Computed values

compound; space group; functional; result
RbGeH3; P21/m; r2SCAN; "quadrupole coupling size (Ge) 68.7 MHz; highest NQR line (Ge) 11.4 MHz"
SrHfS3; C2/m; r2SCAN+rVV10; "quadrupole coupling size (Hf) 300 MHz; highest NQR line (Hf) 59.8 MHz"
LuLi3S3; R-3; r2SCAN; "quadrupole coupling size (Lu) 129 MHz; highest NQR line (Lu) 27.7 MHz; field gradient Vzz (S) 1.45 ×10²¹ V/m²; field gradient's asymmetry (S) 0.88; quadrupole coupling size (S) 2.43 MHz; highest NQR line (S) 1.36 MHz"
Mo3InSe3; P63/m; r2SCAN+rVV10; "quadrupole coupling size (Mo) 3.52 MHz; highest NQR line (Mo) 0.974 MHz; field gradient Vzz (Se) -7.29 ×10²¹ V/m²; field gradient's asymmetry (Se) 0.69"
Mn2MgO4; I41/amd; r2SCAN+U; "quadrupole coupling size (Mn) 13.4 MHz; highest NQR line (Mn) 3.61 MHz; field gradient Vzz (O) -2.79 ×10²¹ V/m²; field gradient's asymmetry (O) 0.65; quadrupole coupling size (O) 1.73 MHz; highest NQR line (O) 0.484 MHz"
CaCoIr; Imma; r2SCAN; "quadrupole coupling size (Co) 34.0 MHz; highest NQR line (Co) 6.98 MHz"
GaCuIrNi; Pmmm; r2SCAN; "quadrupole coupling size (Cu) 12.8 MHz; highest NQR line (Cu) 6.94 MHz; field gradient Vzz (Ga) 4.92 ×10²¹ V/m²; field gradient's asymmetry (Ga) 0.08; quadrupole coupling size (Ga) 20.4 MHz; highest NQR line (Ga) 10.2 MHz"
CrZr6Sb2; P-62m; r2SCAN; "quadrupole coupling size (Sb) 27.0 MHz; highest NQR line (Sb) 8.09 MHz"
GaPd2Mg3; Fd-3m; r2SCAN; "quadrupole coupling size (Pd) 93.3 MHz; highest NQR line (Pd) 28.0 MHz; field gradient Vzz (Ga) -4.70 ×10²¹ V/m²; field gradient's asymmetry (Ga) 0.00; quadrupole coupling size (Ga) 19.4 MHz; highest NQR line (Ga) 9.71 MHz"
Ga2RhCoFe2Ti2; P-4m2; r2SCAN; "quadrupole coupling size (Ga) 2.63 MHz; highest NQR line (Ga) 1.49 MHz"
CsBrO3; R3m; r2SCAN; "quadrupole coupling size (Br) 340 MHz; highest NQR line (Br) 170 MHz; field gradient Vzz (O) 19.3 ×10²¹ V/m²; field gradient's asymmetry (O) 0.07; quadrupole coupling size (O) 11.9 MHz; highest NQR line (O) 3.57 MHz"
OsNaKO4; I-4; r2SCAN; "quadrupole coupling size (Na) 0.781 MHz; highest NQR line (Na) 0.390 MHz; field gradient Vzz (O) 8.35 ×10²¹ V/m²; field gradient's asymmetry (O) 0.45; quadrupole coupling size (O) 5.17 MHz; highest NQR line (O) 1.50 MHz"
Sc2MnRh5B2; P4/mbm; r2SCAN; "quadrupole coupling size (Mn) 1.59 MHz; highest NQR line (Mn) 0.478 MHz; field gradient Vzz (B) 0.29 ×10²¹ V/m²; field gradient's asymmetry (B) 0.45; quadrupole coupling size (B) 0.288 MHz; highest NQR line (B) 0.149 MHz"
Cr2Mn4MgO12; C2; r2SCAN+U+rVV10; "quadrupole coupling size (Cr) 11.8 MHz; highest NQR line (Cr) 5.97 MHz"
Al2PdBa; Cmcm; r2SCAN; "quadrupole coupling size (Pd) 132 MHz; highest NQR line (Pd) 39.2 MHz; field gradient Vzz (Al) 2.73 ×10²¹ V/m²; field gradient's asymmetry (Al) 0.09; quadrupole coupling size (Al) 9.69 MHz; highest NQR line (Al) 2.90 MHz"
MnCaCsCl6; C2; r2SCAN+U+rVV10; "quadrupole coupling size (Ca) 1.83 MHz; highest NQR line (Ca) 0.372 MHz; field gradient Vzz (Mn) -3.63 ×10²¹ V/m²; field gradient's asymmetry (Mn) 0.12; quadrupole coupling size (Mn) 29.0 MHz; highest NQR line (Mn) 8.67 MHz"
La4RuGa; C2/c; r2SCAN; "quadrupole coupling size (Ga) 20.3 MHz; highest NQR line (Ga) 10.5 MHz"
ZnNi6La2Ge; C2/m; r2SCAN; "quadrupole coupling size (Zn) 28.2 MHz; highest NQR line (Zn) 8.46 MHz; field gradient Vzz (Ge) -7.59 ×10²¹ V/m²; field gradient's asymmetry (Ge) 0.93; quadrupole coupling size (Ge) 36.0 MHz; highest NQR line (Ge) 5.55 MHz"
AlNi2Ca; P63/mmc; r2SCAN; "quadrupole coupling size (Ni) 13.5 MHz; highest NQR line (Ni) 6.75 MHz; field gradient Vzz (Al) 4.43 ×10²¹ V/m²; field gradient's asymmetry (Al) 0.00; quadrupole coupling size (Al) 15.7 MHz; highest NQR line (Al) 4.72 MHz"
C12H22BN; P21; r2SCAN+rVV10; "quadrupole coupling size (N) 2.46 MHz; highest NQR line (N) 1.88 MHz"
LiGdW2O8; P-1; r2SCAN; "quadrupole coupling size (Gd) 203 MHz; highest NQR line (Gd) 110 MHz"
MoCeBa2O6; I4/m; r2SCAN+U; "quadrupole coupling size (Mo) 5.04 MHz; highest NQR line (Mo) 1.51 MHz"
LiSrAuS2; P2/c; r2SCAN; "quadrupole coupling size (Sr) 20.5 MHz; highest NQR line (Sr) 3.37 MHz; field gradient Vzz (S) 9.68 ×10²¹ V/m²; field gradient's asymmetry (S) 0.09; quadrupole coupling size (S) 16.2 MHz; highest NQR line (S) 8.14 MHz"
Cu3Ca2As4; Ibam; r2SCAN; "quadrupole coupling size (As) 154 MHz; highest NQR line (As) 77.0 MHz"